First-principles data

[r2SCAN+rVV10] ordered In₀.₇₅Al₀.₂₅Sb [P4̄3m, no. 215]: static dielectric constant κ = 15.2